First-principles data

At the SOGGA level, YRb2CsI6 [R3] shows a lowest optical phonon at the zone centre (negative if imaginary) of 23.28 cm⁻¹, a mean electronic relative permittivity of 3.116, a long-wavelength refractive index (mean over directions) of 1.765 and a birefringence (extraordinary less ordinary index) of 0.000.
At the HSE06 level, Pb2Pd [I4/mcm] shows a lowest optical phonon at the zone centre (negative if imaginary) of 53.00 cm⁻¹.
At the PET-OMat-S (machine-learned potential) level, Sn2Ru [I4/mcm] ((100) biaxial strain, ε = +0.8%) shows a lowest optical phonon at the zone centre (negative if imaginary) of 80.25 cm⁻¹.
According to HSE06, rock-salt TiN [Fm-3m] (+2% biaxial strain in the (111) plane, other dimensions held) has a lowest optical phonon at the zone centre (negative if imaginary) of 501.9 cm⁻¹.